Crystal & Symmetry & System & Method & Remark & Result \\
\hline
In$_{3}$Ga$_{3}$As$_{4}$Sb$_{2}$ & Pm & neutral antisite Ga on the Sb sublattice (GaSb) (next to 1 Ga and 3 In), pure-element reservoirs, 24-atom supercell & HSE & doubtful: it includes the strain energy of another functional's geometry & defect formation enthalpy ΔH$_{f}$ 1.33 eV \\
Zr$_{3}$TaSe$_{8}$ & R-3m & freestanding sheet, 1 monolayer & r2SCAN+D3(BJ) & - & cleaving energy 0.34 J m⁻² \\
Nb$_{2}$CN & Imm2 & S on the N site (SN), with 25% sulfur & r²SCAN & - & electronic density of states near the Fermi level (within about 0.4 eV) 0.447 states/eV per atom \\
Li2ZnHfS4 & P-42m & - & vdW-DF3-opt2 & - & formation enthalpy -1.35 eV per atom \\